First-principles data

With r2SCAN meta-GGA, we obtain for a Ga atom (bonded to 4 O; 3.73 Å from the defect) at an O vacancy (charge +2; the missing O was bonded to 1 In, 1 Ga and 2 Zn; nearest metals Zn at 2.1 Å, In at 2.2 Å, Zn at 2.3 Å, Ga at 2.6 Å and Ga at 3.6 Å) in amorphous phase of InGaZnO4 (3 K/ps quench) (remark: such values missed their lab check; a learned potential made the glass; includes a lasting rearrangement of the glass) a quadrupole coupling C_Q of ⁷¹Ga of 19.2 MHz and a field-gradient asymmetry η of 0.83.
Calculations on K in an interstitial position in alpha-quartz silica [P3_221] (global-minimum configuration found for each charge state) with r2SCAN meta-GGA (remark: depends on the cell's size; not checked against measurements) yield a relaxation volume (charge +1, Fermi level at the valence band top) of 32.0 Å³, a relaxation volume (charge +1, Fermi level at the conduction band bottom) of 46.9 Å³, a slope of the formation energy with tensile biaxial strain in the (001) plane (charge +1, Fermi level at the valence band top) of -157 meV/%, a slope of the formation energy with tensile strain under uniaxial stress along [100] (charge +1, Fermi level at the valence band top, minimum over orientations) of -85 meV/% and a slope of the formation energy with tensile strain under uniaxial stress along [100] (charge +1, Fermi level at the valence band top, maximum over orientations) of -27 meV/%.
Calculations on the complex formed by a Cu-on-Ca substitution and a Ca vacancy defect in fluorite calcium fluoride (most stable configuration on the diffusion path) with r2SCAN meta-GGA (remark: a rival form or path lies close; an unsure charge correction; not checked against measurements) yield a relaxation volume (charge -2, Fermi level at the valence band top) of 11.5 Å³ and a relaxation volume (charge -2, Fermi level at the conduction band bottom) of -10.0 Å³.
With RPBE//rev-vdW-DF2, we obtain for the reaction SiI3N(CH3)2* → N(CH3)2* + SiI3* on Si-terminated tetragonal MoSi2(112) (remark: only an estimate, as no saddle converged; further bonds break past the saddle; the reactant is unbound in this method, so this means little) an activation barrier from the adsorbed reactant of 0.56 eV.
Calculations on titanium-doped HfO2 in the polar Pca2_1 phase, Ti on 6.25% of cation sites ((111) thin film under -3% epitaxial strain, equal biaxial, one Hf30Ti2O64 SQS supercell, single-domain, Cartesian 1 along the longest lattice vector of the polar cell, 3 along +P with fluorite as the zero of polarization) with r2SCAN meta-GGA (remark: not checked against measurements) yield an elastic constant C11 of 458 GPa, an elastic constant C22 of 436 GPa, an elastic constant C33 of 413 GPa, an elastic constant C23 of 146 GPa, an elastic constant C13 of 142 GPa and an elastic constant C12 of 189 GPa.
With r2SCAN meta-GGA, we obtain for interstitial H at the coincidence interface of tetragonal MoSi2(110) with Ru(0001) (solute coverage 1 atom per 1.24 nm², 7:19 coincidence cell, 4.2° rotation, Ru strained 1.6% and 1.3%) (remark: not checked against measurements; an idealized interface, with no sites tried inside the Ru; the conductor would break within itself first) a free-surface segregation energy from an interstitial site in bulk MoSi2 (negative if bound) (solute on the Ru fracture surface) of -1.90 eV.
With RPBE at r²SCAN's lattice, we obtain for the B–vacancy pair in diamond cubic silicon (charge 0, Cs symmetry, local vibrational mode: the highest of 2) a harmonic wavenumber (64-site cell, one k-point) of 693 cm-1.
With rev-vdW-DF2//r²SCAN+rVV10, we obtain for the reaction [C6H6N]* + MoCp2H2 → H* + [C6H6N]MoH(C5H5)2 (MoCp2H2 = bis(cyclopentadienyl)dihydridomolybdenum) at a full inhibitor layer of aniline (bound by aniline + OH* → C6H6N* + H2O; 4.5 per nm²), less one molecule per cell, on amorphous Al2O3 with 7.2 OH/nm² (1.11 nm² periodic slab model) (remark: not checked against measurements; one patch of a glass that a learned potential made; the slab has a lower form) a reaction energy (from the separated reactants to the separated products) of 1.46 eV.
Calculations on C on O's site in bixbyite In2O3 [Ia-3] (charge +4, C relaxed off the site, like an interstitial beside a vacancy, no free-carrier scattering, 1e20 defects/cm³) with HSE06 (partly with r²SCAN force constants) + T-matrix and Boltzmann transport (remark: the same calculation in r2SCAN missed its lab check on dopants that give free carriers; the defect's scattering is probably a little low; the change in the bonds probably reaches beyond the atoms calculated; rough, as an atom is too loosely held to be harmonic) yield a lattice thermal conductivity at 300 K (free paths limited by boundaries to 20 nm) of 2.94 W/(m K), a lattice thermal conductivity at 300 K (free paths limited by boundaries to 100 nm) of 4.28 W/(m K) and a lattice thermal conductivity at 300 K (free paths limited by boundaries to 1000 nm) of 6.71 W/(m K).
With PBEsol ΔSCF on r²SCAN+rVV10 geometries, we obtain for an F atom (bonded to Ta, and to Rh of the surface; one of 2 alike) of intact adsorbed TaF5 on bare Rh(111) (coverage 1.01 per nm²) (remark: its lab check passed, but had no case like this) a core-level F 1s binding energy (from the Fermi level, calibrated to one measured line) of 684.06 eV.
Calculations on a free-standing 1.48 nm diameter [100] nanowire of cubic platinum (Pt) [Fm-3m] (45 atoms per unit cell) with RPBE on rescaled PBEsol geometries (remark: this method missed its lab check on elements' work functions) yield a work function of 5.12 eV.
With CCSD(T)//ωB97X-D3(BJ), we obtain for dissociative electron attachment to gas-phase SO2F2 yielding O⁻ and SOF2 (remark: not checked against measurements) a thermochemical threshold energy at 0 K of 2.78 eV.